Simulation summary

Formula & Space group & Functional & Result \\
\hline
Ti$_2$CuTe$_4$ & Fd$\bar{3}$m, no. 227 & r2SCAN+rVV10 & Te 5p orbital occupancy per atom 4.5; barycentre of the filled part of the Te 5p band referenced to the Fermi energy -3.15 eV \\
KCmCl4 & P-1 & r2SCAN+rVV10 & K 3p orbital occupancy per atom 6.0; occupied K 3p band center relative to the valence band maximum -11.16 eV; Cm 6d PDOS per atom integrated over occupied states 1.7; Cm 5f PDOS per atom integrated over occupied states 7.1; occupied Cm 5f band center relative to the VBM -1.12 eV; Cl 3p orbital occupancy per atom 5.5 \\
yttrium sulfide & R$\bar{3}$c, no. 167 & r2SCAN+rVV10 & Y 4d orbital occupancy per atom 1.7; S 3p orbital occupancy per atom 4.8; occupied S 3p band center relative to the valence band maximum -1.57 eV \\
AlZn$_3$La$_2$Ge$_4$ & P$\bar{4}$m2, no. 115 & DFT-r2SCAN & La 5d orbital occupancy per atom 2.2; barycentre of the filled part of the La 5d band referenced to the Fermi energy -3.40 eV; La 4f orbital occupancy per atom 0.2; barycentre of the filled part of the La 4f band referenced to the Fermi energy -1.67 eV; Zn 3d orbital occupancy per atom 9.9; barycentre of the filled part of the Zn 3d band referenced to the Fermi energy -8.20 eV \\